DFT results

Within r2SCAN+rVV10, the etch step CCl4(g) → CCl3 (on 2 Ti) + Cl (on 1 Ti), where the CCl3 is held only through its Cl, with no bond from its C to the surface (CCl4 breaking its C-Cl bond) on bare (100) facet of TiN (surface unit cell of 1.16 nm²) (remark: not checked against measurements; a far lower form of the product probably exists) is found to have an energy change from the separated reactants to the product of -2.96 eV. a lone Ru adatom on the In-alloyed Cu(111) surface, with In in 25% of top-layer sites was studied in r2SCAN+rVV10 (remark: this method missed its lab check on metal adatoms; functionals disagree on its spin; the added element's arrangement is assumed), where its adsorption energy referenced to the isolated gas-phase atom (negative if bound) equals -4.163 eV. Within r2SCAN+rVV10, MoO2Cl2 over fluorinated rutile SnO2(110) bearing F at 4.7 nm⁻² in terminal and 4.7 nm⁻² in bridging sites (intact molecule, surface coverage 0.78 nm^-2) (remark: at best metastable, as a reacted form is lower in r2SCAN+rVV10) is found to have a shortest Mo(adsorbate)-F(surface) bond length of 2.24 angstrom, a shortest O(adsorbate)-Sn(surface) bond length of 2.13 angstrom, a largest Mo-O bond length change upon adsorption of 0.101 angstrom and a largest Mo-Cl bond length change upon adsorption of 0.052 angstrom. gaseous Mo(OH)2 (name: dihydroxomolybdenum) was studied in ωB97X-D3(BJ), where its distance between the central Mo atom and a coordinating O atom equals 1.909 angstrom and its O-Mo-O bond angle equals 138 deg. the first transition state in the aqueous cleavage of the Si-N bond of Si(NH2)3-NHSi(OH)3 (a cluster model of silicon nitride) by F⁻ (3 further explicit waters, etchant at 1 mol/L, associative path; at this point: Si-F forms) was studied in ωB97M-V/SMD//B3LYP-D4, where its Si-N Wiberg bond order (bond to the leaving group) equals 0.73, its IAO net charge q(Si) of the central atom equals 1.73 e, its charge of the departing N atom in the intrinsic atomic orbital basis equals -1.21 e and its Si-F Wiberg bond order (forming bond) equals 0.18. Within RPBE//rev-vdW-DF2, BHCl2* dissociation to BHCl* + Cl* at the (111) surface of iridium (remark: not checked against measurements) is found to have a reaction energy at infinite separation of the adsorbed species of -0.33 eV. the Cl_O defect in a-In-Zn-O (In/Zn = 2/1) (O site, d(O–In) = 2.11, 2.14, 2.16 Å and d(O–Zn) = 2.39 Å in the defect-free cell) was studied in DD-PBE0 (remark: a learned potential made the glass; not checked against measurements; one site in one model; includes a lasting rearrangement of the glass), where its transition level (+/-) below E_c equals -0.44 eV. A Zn atom (bonded to 4 O; 3.36 Å from the defect) at an O vacancy holding two H (charge 0; as two H on metals; the missing O was bonded to 1 In and 3 Zn; nearest metals Zn at 1.9 Å, Zn at 2.1 Å, Zn at 2.2 Å, In at 2.3 Å and Zn at 3.0 Å) in a-InZnO (In:Zn = 1:3) was studied in r²SCAN (remark: such values missed their lab check; a learned potential made the glass), where its ⁶⁷Zn quadrupolar coupling constant C_Q equals 19.5 MHz and its asymmetry parameter η of the electric field gradient tensor equals 0.68. Within ωB97X-D3(BJ), gaseous BiOF⁻ (doublet, anion of: fluorooxobismuth) is found to have a harm. freq. (mode 1/3, ascending) of 186 1/cm, a harm. freq. (mode 2/3, ascending) of 432 1/cm and a harm. freq. (mode 3/3, ascending) of 739 1/cm. Within HSE06 on r2SCAN geometries, a Zn atom (neighbours O at 1.96, 2.00, 2.07 and 2.16 Å; H at 1.72 Å; nearest metal Zn at 2.81 Å; 1.72 Å from the defect) at interstitial H (charge -1; as H on metal; nearest metals Zn at 1.7 Å, Zn at 1.8 Å, In at 2.1 Å, In at 3.1 Å and In at 3.3 Å) in amorphous phase of In-Ga-Zn-O with 2:1:1 cation stoichiometry (remark: such values missed their lab check; a learned potential made the glass; usually not the lowest form at this charge) is found to have a ⁶⁷Zn quadrupolar coupling constant C_Q of 17.5 MHz and an asymmetry parameter η of the electric field gradient tensor of 0.59. Within harmonic transition-state theory on r2SCAN+rVV10//rev-vdW-DF2, the reaction MoO2Br2* + Si* → MoO2Br* + SiBr* on Si-terminated hexagonal MoSi2(10-11) (remark: the same calculation in rev-vdW-DF2 missed its lab check on barriers) is found to have a log10 of the forward rate constant in site⁻¹ s⁻¹ at 200 °C and unit coverages of 1.2, a log10 of the forward rate constant in site⁻¹ s⁻¹ at 300 °C and unit coverages of 3.2, a log10 of the forward rate constant in site⁻¹ s⁻¹ at 400 °C and unit coverages of 4.5 and a log₁₀(k_−1/s⁻¹), reverse step, per site with θ = 1 for each reacting adsorbate, T = 300 °C of 1.4. the Fe–Lu pair (neutral atoms, isolated) (for the lowest state found, signed by the polarity of the lutetium end) was studied in scalar-relativistic r2SCAN, where its μ at 0.7 Å separation equals 3.74 D, its μ at 0.8 Å separation equals 2.64 D, its μ at 0.9 Å separation equals 2.03 D, its μ at 1 Å separation equals 2.08 D, its μ at 1.1 Å separation equals 2.17 D and its μ at 1.2 Å separation equals 2.12 D. An In atom (bonded to 5 O; 2.80 Å from the defect) at interstitial H (charge -1; as a hydroxyl; nearest metals Zn at 2.6 Å, In at 2.8 Å, Ga at 2.9 Å, Ga at 2.9 Å and In at 3.1 Å) in InGaZnO4 (amorphous, low density, 5.53 g/cm³) was studied in HSE06 on r2SCAN geometries (remark: such values missed their lab check, which had only other elements; a learned potential made the glass; it may ionize in a larger cell; metals trap two of the electrons, and in HSE06 such forms are almost never as stable as charge +1), where its indium-115 quadrupolar coupling C_Q equals 229 MHz. Within r²SCAN, K hopping between interstitial positions in zinc-blende SiGe (an ordered alloy, path: the lowest for long-range travel, charge +1) (remark: a rival form or path lies close; not checked against measurements) is found to have an activation energy for migration under hydrostatic strain, volume change -1.5% of 1.493 eV, an activation energy for migration under hydrostatic strain, volume change +1.5% of 1.439 eV, an E_m at -2% biaxial (001) in-plane strain, most favourable orientation of 1.503 eV, an E_m at +2% biaxial (001) in-plane strain, most favourable orientation of 1.410 eV, an activation energy for migration in the most favorable orientation, uniaxially stressed along [110] to -1% strain of 1.407 eV and an activation energy for migration in the most favorable orientation, uniaxially stressed along [110] to +1% strain of 1.386 eV. Within ωB97M-V/SMD//B3LYP-D4 with 12 explicit outer waters, the aqueous equilibrium [Cu(C3H2O4)(H2O)2]⁻ + C3H2O4²⁻ ⇌ [Cu(C3H2O4)2(H2O)]³⁻ + H2O (ligand, in any protonation state: malonate) (remark: this method missed its lab check; the method's mean absolute error on like measurements is 1.8 log units) is found to have a decadic logarithm of the complexation constant at 25 °C of -3.5 and a standard Gibbs free energy of reaction at 25 °C of 20.0 kJ/mol. Ba-doped SrTiO3 perovskite (3 Ba replacing Sr per 4 f.u.) (lowest arrangement found, (001) film at +3% biaxial strain, space group Pmm2, pseudocubic axes a ≤ b, single domain at 0 K and fixed strain) was studied in GGA-PBEsol (remark: the same calculation in r2SCAN+rVV10 missed its lab check; for one orientation of the dopants; the cell is polar, so this may be a frozen ferroelectric's response; omits the quantum motion that keeps real SrTiO3 non-polar), where its average static dielectric constant equals 46.1, its static ε_r perpendicular to the film surface equals 72.7, its static ε_r (E ∥ a) equals 32.7, its total (electronic + ionic) dielectric constant along b equals 32.7 and its static relative permittivity along the c axis equals 72.7. oxygen vacancy near the Al2O3/Si(001) interface (interface 2 between the lower (001) face of Si and amorphous Al2O3, 3.8 Å into the Al2O3, 3 Al nearest neighbours) was studied in HSE (remark: one site in one model; one charge is only metastable; includes a wider rearrangement of the stack; not converged with the cell's size; this method missed its lab check; includes rebonding), where its vertical trap level E_T − E_V(Si) for charge +1 → 0 equals 1.25 eV, its lattice relaxation energy following the vertical +1 → 0 transition equals 1.32 eV and its 1D configuration coordinate offset ΔQ, charge states +1/0 equals 3.1 amu^½ Å. Within scalar-relativistic CCSD(T), an isolated pair of neutral Zn and Ir atoms (lowest electronic state found, classical scattering by the repulsive part of the potential, by centre-of-mass energy) (remark: not checked against measurements; less sure, as one determinant describes the pair poorly) is found to have a MTCS at 100 eV of 4.46 Å². Within r2SCAN on r2SCAN+rVV10 geometries, intact adsorbed RuCp2 on (101) surface of α-cristobalite SiO2 with a single-silanol density of 4.9 nm⁻² (surface coverage 0.61 nm⁻²) is found to have a vacuum level with the adsorbate relative to that of the adsorbate-free surface of -0.49 eV. Si on Al's site at the intrinsic stacking fault on (111) in AlSb in F-43m (charge +1) was studied in r2SCAN (VASP) (remark: not checked against measurements; uncertain by about 0.005 eV from the potential step across the fault), where its dopant segregation energy at the site closest to the fault plane, taken from the side of the polar fault with the lower dopant energy, negative values meaning segregation is favored equals 0.009 eV and its minimum segregation energy over sites near the planar fault, for the side of the polar fault on which the defect has the lower energy, negative if bound to the fault equals 0.000 eV. Within GGA-PBEsol, LiPt in P-6m2 (remark: not checked against measurements) is found to have a Sharvin conductance per unit area through the (0001) plane of 0.274 ×10¹⁵ S/m², a Sharvin conductance per unit area through the (10-10) plane of 0.890 ×10¹⁵ S/m², a Sharvin conductance per unit area through the (11-20) plane of 0.944 ×10¹⁵ S/m², a Sharvin conductance per unit area through the (10-11) plane of 0.803 ×10¹⁵ S/m² and a direction-averaged specific Sharvin conductance of 0.773 ×10¹⁵ S/m². A free-standing (111) nanofilm (thickness 0.47 nm) of Ag (metallic silver) in Fm-3m (2 monolayers, 300 K, transport along [10-1]) was studied in PBEsol + non-self-consistent spin-orbit coupling on rescaled r2SCAN geometries (remark: not checked against measurements), where its ballistic conductance per width G/W at -0.2 eV relative to the Fermi level equals 5.73 G₀/nm, its ballistic conductance per width G/W at -0.1 eV relative to the Fermi level equals 5.94 G₀/nm, its ballistic conductance per width G/W at +0.1 eV relative to the Fermi level equals 6.12 G₀/nm and its ballistic conductance per width G/W at +0.2 eV relative to the Fermi level equals 6.01 G₀/nm. Sr-doped tetragonal (P42/nmc) Hf0.5Zr0.5O2 with Sr on 6.25% of cation sites and compensating vacancies on 3.12% of O sites (relaxed lattice parameters and positions (zero stress), one Hf15Zr15Sr2O62 SQS, no configurational averaging) was studied in LDA (remark: the same calculation in r2SCAN+rVV10 missed its lab check; the tetragonal cell is distorted, and is tetragonal only on average), where its ⟨ε^S⟩, static relative permittivity equals 34.2, its smallest principal value of ε_r^S (static) equals 26.5, its intermediate principal value of the clamped static dielectric tensor equals 31.3 and its largest principal static dielectric constant at fixed strain equals 44.6. Within r2SCAN+rVV10, a C atom (bonded to 2 H, O and C) of intact adsorbed EtOH on bare Ru(0001) (coverage 0.99 per nm²) is found to have a smallest bonded C–H distance of 1.09 angstrom, a maximum bond distance r_max(C–H) of 1.10 angstrom, a carbon–oxygen bond length of 1.45 angstrom, a bond distance R(C–C) of 1.50 angstrom and a height relative to the topmost heavy atom of the surface before adsorption of 3.1 angstrom.